Computed values

compound, symmetry, case, functional, result
CaCdCu4O6, Pmm2, +3% (100) biaxial strain, PET-OMAD-S (machine-learned potential), "energy relative to the unstrained cell 6.166 meV/atom; mean in-plane stress, positive in tension 2.639 GPa"
InAlSe3, C2/m, P = 6 GPa, HSE06+D3(BJ), lowest optical phonon at the zone centre (negative if imaginary) 41.90 cm⁻¹